Simulation summary

We ran GGA-PBEsol on C substituting for N (site 1 of 2) in beta-Si3N4 (P63/m) (1 in 16) and found that its substitutional energy is 3.81 eV.